Calculated properties

aqueous-phase Si–O bond scission in the SiO2 cluster model Si(OH)2F-OSiH3 by CH3COOH, 3 added explicit waters, c(etchant) = 1 mol/L, along the associative path / ωB97M-V/SMD//B3LYP-D4 (remark: this method missed its lab check) / relative electronic energy of the pre-reactive complex (separated reactants set to zero): -48.6 kJ/mol / electronic energy ΔE of transition state 1 (2 hydrogen transfers and Si–O bond formation) referenced to the free reactants: -11.7 kJ/mol / ΔE_elec of the first intermediate (adduct) vs. separated reactants: -26.0 kJ/mol / electronic energy of the second transition state (hydrogen transfer) with respect to the isolated reactants: 6.2 kJ/mol / ΔE_elec of INT2 (adduct) vs. separated reactants: 3.5 kJ/mol / electronic energy ΔE of the third TS (rupture of the Si–O bond) measured from the isolated reactants: 8.5 kJ/mol
amorphous Ta2O5 with 4.7 OH/nm², HfCl4 adsorbed on a full inhibitor layer of trimethoxy(propyl)silane (bound by Si(nPr)(OMe)3 + H* → SiC5H13O2* + CH4O; 1.6 per nm²), less one molecule per cell,, cell footprint 1.27 nm² / transition-state theory on ωB97M-V//r2SCAN+rVV10 (remark: not checked against measurements; one patch of a glass that a learned potential made; the slab has a lower form; with estimated vibrations) / Arrhenius activation energy for molecular desorption (250 °C): 1.92 eV / log10 of the first-order rate constant for molecular desorption in s⁻¹ at 150 °C: -4.2 / log10 of the first-order rate constant for molecular desorption in s⁻¹ at 250 °C: 0.2 / log10 of the first-order rate constant for molecular desorption in s⁻¹ at 350 °C: 3.1
gaseous WCl2, name: tungsten dichloride / ωB97X-D3(BJ) (remark: a ground state's spin is unsure) / vibrational wavenumber in the harmonic approximation (mode 1 out of 3, lowest first): 64 cm^-1 / vibrational wavenumber in the harmonic approximation (mode 2 out of 3, lowest first): 393 cm^-1 / vibrational wavenumber in the harmonic approximation (mode 3 out of 3, lowest first): 403 cm^-1
NaCl-type Al0.75Sc0.25N with magnesium substituting for 12.5% of the cations and charge-balancing vacancies at 4.17% of the nitrogen positions, no applied stress, one SQS realization with cell contents Al30Sc12Mg6N46 / r2SCAN+rVV10 / effective number of nearest neighbors of Al: 5.6 / average bond length l_av of Al: 2.047 Å / effective number of nearest neighbors of Sc: 5.7 / average bond length l_av of Sc: 2.162 Å / effective number of nearest neighbors of Mg: 5.1 / average bond length l_av of Mg: 2.136 Å
[CrO3(O2)]²⁻ anion in water, tetrahedral, singlet, ligand bound by 1 O; ligand, in any protonation state: peroxide / ωB97M-V/SMD//B3LYP-D4 with no outer waters / Cr partial atomic charge (IAO): 1.39 e / q_IAO(O2 ligand): -1.18 e / average oxo ligand charge (IAO): -0.74 e
t-HfO2 (001) slab in vacuum (P42/nmc, 6 cation layers), planes indexed using lattice constants 3.6, 3.6, 5.2 Å, after adsorption of 4 H2O on each face of the 25 Å² cell / PBEsol on r2SCAN+rVV10 geometries (remark: not checked against measurements; the film left that phase as it relaxed, and what it became depends on the search) / slab energy in excess of the bulk crystal and free H2O at 0 K, divided by the total area of both surfaces: -1.379 J/m2 / energy above the monoclinic bulk (space group P21/c), with H2O referenced to the free molecule at 0 K: -229.8 meV per cation
process ReO2F(g) + e⁻ → ReO2(g) + F⁺(g) + 2e⁻ / ωB97M-V//ωB97X-D3(BJ) (remark: not checked against measurements) / 0 K thermochemical limit for the reaction: 23.49 eV
Dy-substituted wurtzite AlN (8.33% cation-site substitution), no applied stress, one SQS realization with cell contents Al44Dy4N48 / r2SCAN+rVV10 (remark: not checked against measurements) / lattice constant a: 3.165 Å / c: 5.025 Å
gas-phase oxidative addition IrCp + H2 → IrH2Cp / PW6B95-D3(BJ)//ωB97X-D3(BJ) (remark: the same calculation in ωB97M-V missed its lab check on activation energies; a lower saddle may exist; strong spin-orbit coupling is left out) / enthalpic barrier at 298 K from infinitely separated reactants along the triplet reaction path: -1.8 kJ/mol
Heusler GaCu2Sc in Fm-3m, #225, crystal structure from r2SCAN / LAK + Boltzmann transport with a constant relaxation time (remark: the same calculation in r2SCAN missed its lab check on Hall coefficients for a constant mean free path) / ordinary Hall coefficient R_0 in the weak-field limit at 295 K (negative for electron-like carriers): 0.100 ×10⁻¹⁰ m³/C
Mo(CH3C(CH2)(CH3)N)((CH3)3CN) adsorbed on Si-terminated hexagonal MoSi2(10-11) / RPBE//rev-vdW-DF2 (remark: the same calculation in rev-vdW-DF2 missed its lab check) / energy of formation from Mo(s), CH4(g), NH3(g) and H2(g): 8.24 eV
amorphous ternary oxide containing gallium and zinc in a mole ratio of 5 to 1, Ga atom (neighbours O at 1.83, 1.84, 1.85 and 1.91 Å; H at 1.94 Å; nearest metal Zn at 2.90 Å; 1.94 Å from the defect) at interstitial H (charge 0; as H on metal; nearest metals Zn at 1.9 Å, Ga at 1.9 Å, Ga at 2.2 Å, Ga at 2.9 Å and Zn at 2.9 Å) / HSE06 on r2SCAN geometries (remark: a learned potential made the glass; this method's Ga and In couplings were 30 to 70% too small in two measured radicals; the isotropic part lacks core polarization; this form is never the stable one in HSE06) / ⁶⁹Ga isotropic HFC constant: -85.2 MHz / principal hyperfine parameter A_ii(⁶⁹Ga), smallest by absolute value: -67.0 MHz / intermediate-magnitude principal value of the ⁶⁹Ga hyperfine tensor: -92.3 MHz / principal ⁶⁹Ga hyperfine coupling constant of largest magnitude: -96.1 MHz
the aqueous cleavage of the Si-N bond of SiCl(OH)2-NHSiH3 (a cluster model of nitride with leftover Cl) by H3PO4, 3 further explicit waters, etchant at 1 mol/L, associative path / r2SCAN-D4/SMD//B3LYP-D4 (remark: this method missed its lab check) / free energy of the pre-reaction complex with respect to the isolated reactants at 25 °C: 10.5 kJ/mol / Gibbs free energy change at 25 °C from the separated reactants to transition state 1 (Si-O bond-forming step): 38.5 kJ/mol / ΔG(INT1, adduct) at 25 °C relative to separated reactants: 8.7 kJ/mol / ΔG‡ of TS2 (2 H transfers) measured from the separated reactants at 25 °C: 13.9 kJ/mol / Gibbs free energy of the second intermediate (adduct) relative to the separated reactants at 25 °C: -0.1 kJ/mol / Gibbs free energy of TS3 (Si-N bond cleavage) relative to the separated reactants at 25 °C: 16.8 kJ/mol
TiN(001)/a-HfO2/a-SiO2/TiN(001) with 1.7 nm⁻² of excess O, O atom (bonded to 2 Si at 1.60 to 1.63 Å with an angle of 156°; 2.5 Å from the defect's centre; 4.5 Å into the amorphous SiO2 from the electrode's outer plane) at F on O's site (2.1 Å into the amorphous SiO2 from the electrode's outer plane) in a stack / r2SCAN ΔSCF (remark: atoms' shifts narrowly missed their lab check; one small model of the interface; the shift's zero is unsure by a few tenths of an eV; includes this model's interface dipole) / ΔE_B(O 1s) relative to the mean E_B 3 to 5.5 Å from the metal in amorphous HfO2 without the defect: 1.87 eV
amorphous SiO2 with an OH coverage of 4.1 nm⁻², etch step (*O)SiF3 + HF(g) + HF(g) → *OH + HF(g) + SiF4(g) (HF breaking the last Si-O back bond, with a second HF as the proton's relay; once the site has reacted with 2 HF), Si site, starting bonds (Å): F 1.56, F 1.57, F 1.57, O 1.60, cell 1.45 nm² / rev-vdW-DF2//r2SCAN+rVV10 (remark: not checked against measurements; a better way to the gas may need less; one patch of a glass that a learned potential made; one site of one small amorphous model; the surface is metastable, as it has a lower form) / desorption energy of the two gaseous products together: 0.72 eV
amorphous InGaZnO_x (In/Ga/Zn molar ratio 5/1/3), H atom (of a hydroxyl; nearest O at 0.988 and 1.76 Å; its O has In at 2.25 Å (which has 6 O), In at 2.33 Å (5 O), In at 2.42 Å (6 O)) at interstitial H (charge -1; as a hydroxyl; nearest metals Zn at 2.6 Å, In at 2.8 Å, In at 2.9 Å, In at 3.1 Å and In at 3.1 Å) / HSE06 on r2SCAN geometries (remark: such values missed their lab check, which had only other elements; a learned potential made the glass; metals trap two of the electrons, and in HSE06 such forms are almost never as stable as charge +1; includes a lasting rearrangement of the glass) / ²H quadrupole coupling C_Q (eQV_zz/h): 0.224 MHz / asymmetry parameter of the nuclear quadrupole interaction: 0.05
hexagonal GaNiHf in P-62m, #189 / r2SCAN / a: 6.818 Å / lattice constant c: 3.389 Å
gas-phase reaction InH2(CF3) → InH(CF3) + H / a collision-limit estimate on PBE0-D3(BJ) (remark: not checked against measurements) / log10 k_∞ (s⁻¹), upper bound, 200 °C: -14.9 / log10 k_∞ (s⁻¹), upper bound, 300 °C: -9.4 / log10 k_∞ (s⁻¹), upper bound, 400 °C: -5.6
the reaction CHCHCHCHC* + O* → CHCCHCHC* + OH* on Ru(10-11) / r2SCAN+rVV10//rev-vdW-DF2 (remark: the same calculation in rev-vdW-DF2 missed its lab check) / activation barrier with respect to the separately adsorbed reactants: 1.86 eV
reaction Al(N(CH3)2)3(g) + Ir(CH2CHCH2)(CO)3(g) → IrAl(s) + 3 CH3NCH2(g) + 3/2 C2H4(g) + 3 CO(g) + H2(g) / ωB97M(2) with measured sublimation enthalpies and rev-vdW-DF2's formation energy of the solid (remark: the same calculation in ωB97M-V missed its lab check) / reaction enthalpy at 298 K: 4.41 eV
gaseous BeI2⁺, doublet, cation of: beryllium diiodide / ωB97X-D3(BJ) / shortest center-to-ligand Be-I distance: 2.095 Å / longest centre–ligand distance r_max(Be–I): 2.284 Å / θ(I–Be–I): 180 °
CH3NHCH adsorbed on the Co(0001) surface / rev-vdW-DF2 / smallest bond length between C of the adsorbate and Co of the surface: 1.90 Å / smallest bond length between N of the adsorbate and Co of the surface: 2.07 Å / longest C-H bond length in the adsorbate: 1.15 Å / longest C-N bond length in the adsorbate: 1.47 Å / N-H bond length of the adsorbed species: 1.02 Å
W_Pd substitutional defect in amorphous Pd80Si20, average over sites / r2SCAN (remark: not checked against measurements; a learned potential made the glass; only 2 sites gave a value; sites were chosen for an easy hop of the host's atom) / defect-pair binding energy with a neighbouring V_Pd (positive: attractive, negative: repulsive): -0.27 eV
unimolecular decomposition of RhCl2(NH2)(g) to RhCl(NH2)(g) and Cl(g) / ωB97M-V//ωB97X-D3(BJ) (remark: not checked against measurements; a ground state's spin is unsure) / BDE(0 K): 2.65 eV